Within Stillinger-Weber (force field), CdS [R3m] is found to have a B0 of 61 GPa. Experiment gives CdS (P63mc) a bulk modulus of 61.5 GPa. Ta6NiAl [Pm-3] was studied in DFT-r2SCAN, where its B0 equals 199 GPa. Within SevenNet-0+D3(BJ) (machine-learned potential), HfN2OZr [I4mm] is found to have a B0 of 133 GPa. Within DFT-HSE06, GeInSb [R3m] is found to have a B0 of 29 GPa. Within DFT-HSE06, Cu4LaSn2 [I4/mcm] is found to have a B0 of 91 GPa. Within DFT-HSE06, MgAg2HfSe4 [I-4] is found to have a B0 of 46 GPa. Ni7Pt2 [P-31m] was studied in EAM (force field), where its B0 equals 194 GPa. boron triiodide [P63/m] (under 8 GPa) was studied in DFT (LDA), where its B0 equals 54 GPa.